First-principles data

Task: estimate the r2SCAN+rVV10 result for hydroxylated bixbyite Y2O3(111), with 3.1 bridging OH per nm², after replacing 2.1 OH per nm² by Br (1.94 nm² cell).
Answer: change in vacuum level on surface modification, aligned to the potential in the slab interior 1.42 eV

Q: What does DFT-PBEsol give for zinc cluster (n = 4) on a monolayer MoS2 support (lowest form found, unreacted with the surface) (remark: the same calculation in r2SCAN+rVV10 missed its lab check)?
A: The average adatom–adatom binding energy per atom of the cluster, isolated-adatom reference (positive = attractive) is 0.34 eV, the dissociation energy for loss of one atom as an isolated adatom is 0.44 eV, the ΔE per atom relative to bulk metal is 1.09 eV, the Eb/n relative to isolated gas-phase atoms (positive = bound) is 0.49 eV and the energy required to break up into separate 2- and 2-atom clusters on the surface is 0.78 eV.